Computed values

r²SCAN on HSE06 geometries predicts that a Pt dopant on a Ga site in α-GaN (charge +1, spin 1, about Cs symmetry, nucleus: Pt with 4 N at 1.99 to 2.11 Å, part of the defect and with the most spin) (remark: transition-metal guests' couplings missed their lab check; the ground state is unsure; the orbital term is left out, and may be large; in a test radical the isotropic part was over 25% off the all-electron value) has an anisotropic ¹⁹⁵Pt hyperfine coupling constant b (A∥ = a + 2b) of -152 MHz.

r²SCAN on HSE06 geometries gives a Pt dopant on a Ga site in cubic GaP (charge -2, spin 1/2, about Cs symmetry, nucleus: Pt with 4 P at 2.32 to 2.33 Å, part of the defect and with the most spin) (remark: transition-metal guests' couplings missed their lab check; the orbital term is left out, and may be large; in a test radical the isotropic part was over 25% off the all-electron value) an anisotropic ¹⁹⁵Pt hyperfine coupling constant b (A∥ = a + 2b) of 243 MHz.